{"formula": "Cl atom transfer from adsorbed SiCl2F to the Si-terminated NbSi2(10-12) surface, leaving SiClF*", "xc": "RPBE//rev-vdW-DF2", "forward barrier E_a,fwd, referenced to the adsorbed reactant [eV]": 0.20}